DFT results

According to TASK, AcGaF6 (R-3m) has an average electron effective mass of 0.57 m₀.

At the rVV10 level, WSeCl4 (P-1) (remark: doubtful) shows an average electron effective mass of 2.67 m₀.

At the LDA level, HgInCl (F-43m) shows an average electron effective mass of 0.53 m₀.

According to GGA-PBEsol, orthorhombic FrTlInCl3 (Cmmm) has an average electron effective mass of 0.51 m₀.

At the r²SCAN level, tetragonal AgAlSnTe4 (I-4) shows an average electron effective mass of 0.40 m₀.

According to GGA-PBEsol, CdTiWO6 (P312) (remark: doubtful) has an average electron effective mass of 1.40 m₀.

At the optB86b-vdW level, rhombohedral InAl4As4Sb (R3m) shows an average electron effective mass of 0.08 m₀.

According to AK13, rhombohedral LuGaAl2Se6 (R3m) has an average electron effective mass of 0.34 m₀.

At the r²SCAN level, monoclinic Ba2SrIn2As2P2 (Cm) (remark: doubtful) shows an average electron effective mass of 0.32 m₀.

At the TASK level, monoclinic Li2ThGeSe2S2 (P2/m) shows an average electron effective mass of 0.79 m₀.

At the r²SCAN+D3(BJ)-ATM level, Al3GaSiO8 (Cm) shows an average electron effective mass of 0.39 m₀.

At the LDA level, GeC2O4 (C2/c) (remark: doubtful) shows an average electron effective mass of 3.30 m₀.